Computed values

With r²SCAN, we obtain for SrCa3Mg4 [P4/mmm] a C11 of 54.4 GPa, a C12 of 0.2 GPa, a C13 of 19.8 GPa, a C33 of 34.6 GPa, a C44 of 25.2 GPa and a C66 of 5.4 GPa.

Calculations on C6H9GdO9 [P21] with r2SCAN+rVV10 yield a C46 of -3.3 GPa.

With r2SCAN+rVV10, we obtain for CaY4Sb5 [Immm] a C44 of 19.1 GPa, a C55 of 61.3 GPa and a C66 of 19.1 GPa.

Calculations on SrCuF6 [R-3m] with r²SCAN yield a C11 of 92.3 GPa, a C12 of 52.6 GPa, a C13 of 39.9 GPa, a C33 of 165 GPa, a C44 of 13.4 GPa and a C14 of -8.6 GPa.

With r²SCAN, we obtain for Rh2PtSn [P4/mmm] a C11 of 327 GPa, a C12 of 157 GPa, a C13 of 188 GPa, a C33 of 300 GPa, a C44 of 123 GPa and a C66 of 108 GPa.

With r²SCAN, we obtain for La4IrSi3 [Pmm2] a C11 of 104 GPa, a C12 of 58.0 GPa, a C13 of 61.6 GPa, a C22 of 111 GPa, a C23 of 48.0 GPa and a C33 of 82.6 GPa.

Calculations on Sc4AsTeSe2 [P2/m] with r²SCAN yield a C46 of 20.7 GPa.

With r2SCAN+rVV10, we obtain for Ba5VN5 [C2/m] a C46 of 0.1 GPa.